Calculated properties

We ran vdW-DF2 on SrClI [C2/m] and found that its calculated energy gap is 3.9 eV.
We ran PET-OMat-S (machine-learned potential) on Ga4NAs2Sb [R3m] and found that its shear modulus (VRH average) is 20.87 GPa, its Hill Young's modulus E_H is 56.05 GPa, its elastic stiffness coefficient c11 is 79.82 GPa, its elastic stiffness coefficient c12 is 57.90 GPa, its elastic stiffness coefficient c13 is 33.93 GPa and its elastic stiffness coefficient c33 is 126.2 GPa.